Within PBEsol with a finer k-mesh on r2SCAN+rVV10 geometries, a ferroelectric orthorhombic (Pca2_1) Hf0.5Zr0.5O2 (001) film sandwiched between short-circuited VO2-terminated SrVO3(001) electrodes (8 cation planes thick, ordered alloy, cubic perovskite SrVO3 strained to fit the film, abrupt single-domain model, polarization counted from cubic fluorite) (remark: the same calculation in r2SCAN+rVV10 missed its lab check; the electrode is strained by up to 6.8%; an electrode reconstructed; sensitive to spin; includes any change in the interface's bonding) is found to have an n-type SBH difference between polarization states (away from minus toward the electrode) of -0.36 eV.
a shorted capacitor of tetragonal (P4mm) PbTiO3 (001) between Ni-ended NiAl(001) electrodes (16 cation planes thick, ending in TiO2 below and PbO above, CsCl-type NiAl strained to fit the film, abrupt single-domain model, at the top electrode) was studied in RPBE on r2SCAN+rVV10 geometries (remark: the same calculation in r2SCAN+rVV10 missed its lab check; carriers spilled into the film in r2SCAN+rVV10, so barriers and fields reflect a pinned band edge, not the interface; includes any change in the interface's bonding), where its n-type SBH difference between polarization states (away from minus toward the electrode) equals 0.47 eV.